When Sn<sub>4</sub>GeSi<sub>7</sub> (space group Pm) (ε<sub>biax</sub> = -2% in the (001) plane) is calculated with DFT-PBEsol, the ΔE vs. the undeformed cell is 10.43 meV atom⁻¹ and the average in-plane stress (tensile positive) is -3.432 GPa. When wurtzite AlSb (ε<sub>biax</sub> = -1.2% in the (11-20) plane) is calculated with MACE-MPA-0 (machine-learned potential), the ΔE vs. the undeformed cell is 2.447 meV atom⁻¹ and the average in-plane stress (tensile positive) is -1.094 GPa. We ran CHGNet 0.3.0 (machine-learned potential) on Au<sub>2</sub>CuInSn (space group P3m1) (ε<sub>biax</sub> = -4.5% in the (11-20) plane) and found that its ΔE vs. the undeformed cell is -11.16 meV atom⁻¹ and its average in-plane stress (tensile positive) is -1.385 GPa. We ran DFT-PBE on rock-salt AgCl ((110)-plane biaxial strain: +3%, cell clamped out of plane) and found that its ΔE vs. the undeformed cell is 8.040 meV atom⁻¹ and its average in-plane stress (tensile positive) is 2.292 GPa. We ran DFT-PBE on Al2GaInN4 (space group Pm) (+3% shear strain between [001] and [010]) and found that its ΔE vs. the undeformed cell is 3.102 meV atom⁻¹ and its shearing stress (τ) is 2.725 GPa. We ran BLYP+D3 on Zn<sub>5</sub>C<sub>2</sub>Te (space group P-62m) (ε<sub>biax</sub> = -2% in the (0001) plane) and found that its ΔE vs. the undeformed cell is 8.102 meV atom⁻¹ and its average in-plane stress (tensile positive) is -3.731 GPa. When BaCuGaP2 (space group I-4m2) (+1.12% shear strain between [100] and [001]) is calculated with DFT-PBE, the ΔE vs. the undeformed cell is -0.022 meV atom⁻¹ and the shearing stress (τ) is 0.052 GPa. When α-Bi<sub>2</sub>SeO<sub>5</sub> (space group Aem2) (ε<sub>biax</sub> = -3% in the (100) plane) is calculated with PET-OMat-S+D3(BJ) (machine-learned potential), the ΔE vs. the undeformed cell is 10.99 meV atom⁻¹ and the average in-plane stress (tensile positive) is -3.723 GPa. When Cd<sub>4</sub>SSe<sub>2</sub>Te (space group P3m1) (ε<sub>biax</sub> = +2% in the (0001) plane) is calculated with PET-OMAD-S (machine-learned potential), the ΔE vs. the undeformed cell is 5.750 meV atom⁻¹ and the average in-plane stress (tensile positive) is 1.542 GPa. When a sheet of InS (uniaxially strained in-plane by +1.5%, normal to a shortest lattice vector) is calculated with PET-OMAD-S (machine-learned potential), the ΔE vs. the undeformed cell is 1.087 meV atom⁻¹ and the 2D uniaxial stress σ (positive in tension) is 0.737 N/m. When MgO (space group Fm-3m) (ε<sub>biax</sub> = -1.5% in the (111) plane) is calculated with DFT-r2SCAN, the ΔE vs. the undeformed cell is 5.640 meV atom⁻¹ and the average in-plane stress (tensile positive) is -6.665 GPa. We ran rigid-ion Morse (force field) on Mg<sub>2</sub>GeSiO<sub>6</sub> (space group R3) (ε<sub>biax</sub> = -2.4% in the (0001) plane) and found that its ΔE vs. the undeformed cell is 17.85 meV atom⁻¹ and its average in-plane stress (tensile positive) is -12.89 GPa.